[DFT (r2SCAN)] orthorhombic Pt6CuAgZn in Fmm2: density = 17.49 g/cc, average nearest-neighbor distance = 2.706 angstrom, lattice parameter along the a axis = 3.887 angstrom, unit cell dimension b = 11.71 angstrom, c-axis length = 11.74 angstrom, average distance between Cu and its 12 nearest neighbours = 2.730 angstrom
[vdW-DF] BaMgGa in P4/nmm: density of states within about 0.4 eV of the Fermi energy = 0.725 states/eV per atom
[DFT (r2SCAN)] (001)-oriented monoclinic K2TiBr4I2 surface in C2/m, 18.7 Å film: calculated direct band gap = 1.542 eV
[DFT (PBEsol)] monoclinic Gd2Si2O7 in C2/m, neutral gadolinium monovacancy (V_Gd), 33-atom cell: mean outward NN displacement Δr around the defect = 0.327 angstrom, maximum host-atom displacement = 0.541 angstrom
[DFT (r2SCAN)] YRuZn2 in I4/mmm: density of states within about 0.4 eV of the Fermi energy = 0.353 states/eV per atom
[PET-OMat-S (machine-learned potential)] orthorhombic InAlPSb in P222_1: enthalpy of formation = -0.21 eV/atom
[DFT (r2SCAN)] orthorhombic SbVO4 in Pbcn (remark: doubtful: two programs disagree under PBEsol): CBM effective mass = 1.64 m_0
[r2SCAN+SOC] trigonal AuAg2In in P-3m1, neutral gold monovacancy (V_Au), 36-atom cell, from the pure elements: defect formation enthalpy ΔHf = 0.85 eV
[DFT (r2SCAN)] (11-20)-oriented rhombohedral Sc4Cu2ZnAl surface in R-3m, 7.0 Å film: E_surf = 1.40 J/m^2
[AM05] Y2Co3ZnGe4 in C222: density of states within about 0.4 eV of the Fermi energy = 0.750 states/eV per atom, spin polarization P close to the Fermi level = -14.19 %, maximum site-projected spin moment = 0.654 μB
[DFT (r2SCAN)] Sc4RuRh2Sn in R-3m: lattice parameter along the a axis = 4.632 angstrom, c-axis length = 23.15 angstrom
[DFT (PBEsol)] triclinic Cd5Zn5S8Te2 in P1 (remark: doubtful: it relaxed to a cell whose proportions differ from the given one's by over 8%): calculated maximum bandgap in the neighbourhood of the Fermi energy = 0.588 eV, calculated energy separation between the highest filled and lowest empty states = 0.588 eV
[DFT (PBEsol)] hexagonal Ca2Cu2PAs in P-6m2: enthalpy of formation = -0.86 eV/atom
[DFT (r2SCAN)] cubic perovskite KTaO3: median of the optical transition energies = 6.640 eV
[hybrid DFT (HSE06)] tetragonal Ca2MgPt4Al3 in P-4m2, lead dopant on a magnesium site (Pb_Mg), 1 in 4: density of states within about 0.4 eV of the Fermi energy = 0.364 states/eV per atom
[DFT (PBEsol)] rhombohedral CrGaB2O6 in R-3, nitrogen dopant on an oxygen site (N_O), 1 in 24: net spin magnetisation per cell = 10.99 μB, maximum site-projected spin moment = 2.797 μB
[DFT (r2SCAN)] (110)-oriented cubic CoPtZn2 surface in Fm-3m, 6.2 Å film: average nearest-neighbor distance = 2.532 angstrom, extent of the slab's atomic coordinates along the surface normal = 4.487 angstrom, separation of the closest pair of atoms = 2.496 angstrom
[DFT (r2SCAN)] monoclinic Zr7TaC4N4 in Pm, hafnium dopant on a zirconium site (Hf_Zr) (site 5 of 7), 7.14% Hf: lattice parameter along the a axis = 7.789 angstrom, unit cell dimension b = 3.211 angstrom, c-axis length = 7.859 angstrom, average distance from the dopant site to its 6 nearest neighbors = 2.282 angstrom, volume change per atom = -0.247 %
[DFT (r2SCAN)] (010)-oriented orthorhombic Ba2LaO3 surface in Immm, 10.6 Å film: density of states within about 0.2 eV of the Fermi energy = 0.385 states/eV per atom
[DFT (r2SCAN)] SnGeSe2 in Cm: lattice parameter along the a axis = 7.038 angstrom, unit cell dimension b = 4.063 angstrom, c-axis length = 28.97 angstrom
[hybrid DFT (HSE06)] (110)-oriented tetragonal Ti4FeRh surface in P4/mmm, 6.4 Å film: work function = 4.14 eV
[hybrid DFT (HSE06)] monoclinic CdAl4SbAs2PSe in Pm: enthalpy of formation = -0.58 eV/atom
[PBEsol+DMFT] (110)-oriented tetragonal Mg3RhAg2 surface in P4/mmm, 11.2 Å film: calculated band gap = 0.00 eV
[DFT (LDA)] MgHfBi in P4/nmm, (100) surface, 4.3 Å film: density of states within about 0.2 eV of the Fermi energy = 1.434 states/eV per atom
[PET-MAD-S 1.6 (machine-learned potential)] orthorhombic Sr2Zn4AlSn3 in C222, gallium dopant on a zinc site (Ga_Zn) (site 2 of 3), 1 in 12: energy of substitution = 0.22 eV
[DFT (PBEsol)] Au3In, thin (001)-oriented layer, about 10 Å thick, with Al for the outermost In: work function = 5.05 eV
[hybrid DFT (HSE06)] trirutile Ta2VO6, lead dopant on a tantalum site (Pb_Ta), 1 in 8 (remark: not the ground state; doubtful): calculated maximum bandgap in the neighbourhood of the Fermi energy = 0.390 eV
[DFT (PBEsol)] (10-10)-oriented trigonal RuIr2Co2 surface in P-3m1, 6.9 Å film: total magnetic moment per atom = 0.69 μB per atom
[DFT (r2SCAN)] tetragonal HfZr3NbN5 in I4mm, fluorine dopant on a nitrogen site (F_N) (next to 4 Hf, 1 Nb and 1 Zr), 1 in 25 (remark: doubtful): energy of substitution = 0.03 eV
[DFT (r2SCAN)] rhombohedral BaAl in R-3m, silicon dopant on an aluminum site (Si_Al), 1 in 14: calculated energy separation between the highest filled and lowest empty states = 0.000 eV
[hybrid DFT (HSE06)] tetragonal RuSn2 in I4/mcm, palladium dopant on a ruthenium site (Pd_Ru), 1 in 8: density of states within about 0.4 eV of the Fermi energy = 0.408 states/eV per atom
[hybrid DFT (HSE06)] (11-20)-oriented hexagonal TiCuAl surface in P-6m2, 6.3 Å film (remark: doubtful: it includes the strain energy of another functional's geometry): E_surf = 1.93 J/m^2